Calculated properties

crystal, space group, functional, remark, result
monoclinic Cl6 Cu2 K2 Mn1, "C2/m, monoclinic", r2SCAN+U+rVV10, -, "b-axis hole mass m_h,b 1.8 m_e; effective hole mass along a direction 11° from the a axis 5.1 m_e; valence-band hole effective mass at an angle of 11° to the reciprocal axis c* 24 m_e"
monoclinic Cd1 Hg1 S2, "P21/m, monoclinic", r2SCAN+rVV10, elastically unstable, elastic stiffness C44 -12.3 GPa; elastic stiffness C55 12.9 GPa; elastic stiffness C66 -6.3 GPa; elastic stiffness C15 5.9 GPa; elastic stiffness C25 5.2 GPa; elastic stiffness C35 0.7 GPa